First-principles data

CsRbF2 in P4/mmm
functional: PBE+D3(BJ)
energy of mixing from RbF and CsF in the Fm-3m structure: 11.13 meV/atom